| compound | symmetry | case | observed | functional | remark | result |
|---|---|---|---|---|---|---|
| B11 AuTi | - | - | - | PBEsol | - | DOS within ~0.2 eV of EF 0.523 states/eV per atom; ⟨vF⟩ 4.242 10⁵ m/s |
| CrTe2 | - | 2D sheet | - | LDA | - | DOS within ~0.2 eV of EF 0.778 states/eV per atom; spin polarization near the Fermi level 74.58 %; maximum local spin moment 2.275 Bohr magnetons |
| bcc Sb | - | at 1 GPa | - | r²SCAN | - | DOS within ~0.2 eV of EF 0.584 states/eV per atom; ⟨vF⟩ 14.98 10⁵ m/s |
| tetragonal Ge3InIr4Sr2 | P-4m2, No. 115 | on the lattice of Ca2Ir4InGe3 | - | r²SCAN | - | DOS within ~0.2 eV of EF 0.414 states/eV per atom |
| RhAu8 | I4/mmm | -3% uniaxial strain along [001] | - | SOGGA | - | DOS within ~0.2 eV of EF 0.534 states/eV per atom; strain energy per atom 1.539 meV atom⁻¹; uniaxial stress (+ tensile, − compressive) -0.942 GPa |
| Ti2GeAs3 | P-4m2 | on the lattice of Hf2GeAs3 | - | PBEsol | - | DOS within ~0.2 eV of EF 0.432 states/eV per atom |
| tetragonal FeZn5Zr | P4/mmm, No. 123 | - | - | PBEsol+SOC | - | DOS within ~0.2 eV of EF 0.687 states/eV per atom; maximum local spin moment 2.191 Bohr magnetons; maximum absolute local orbital moment 0.088 Bohr magnetons |
| rhombohedral Ga5N4Sb | R3m, No. 160 | +1% biaxial strain in the (0001) plane, other dimensions held | - | MS-B86bl | - | DOS within ~0.2 eV of EF 0.132 states/eV per atom |
| rhombohedral Mn2SSe2 | R-3m, No. 166 | - | - | r²SCAN+rVV10 | - | DOS within ~0.2 eV of EF 0.306 states/eV per atom; spin polarization near the Fermi level 78.80 %; maximum local spin moment 3.941 Bohr magnetons |
| MnPd2 | Cmcm | - | MnPd2 (orthorhombic, Pnma): ordered moment = 4 μB (powder, for Mn, sample with 32 at% Mn, neutron diffraction) | r²SCAN | not the ground state | DOS within ~0.2 eV of EF 0.395 states/eV per atom; spin polarization near the Fermi level -25.68 %; Hill shear modulus 29.70 GPa; E_VRH 83.57 GPa; maximum local spin moment 4.257 Bohr magnetons; Poisson's ratio (Voigt–Reuss–Hill average) 0.407 |
| trigonal S2Te4Ti2W | P3m1, No. 156 | on the lattice of WMo2S2Te4 | - | LDA | - | DOS within ~0.2 eV of EF 0.778 states/eV per atom |
| monoclinic B6MnV | Cm, No. 8 | - | - | HSE06 | - | DOS within ~0.2 eV of EF 0.120 states/eV per atom; spin polarization near the Fermi level 23.98 %; maximum local spin moment 2.475 Bohr magnetons |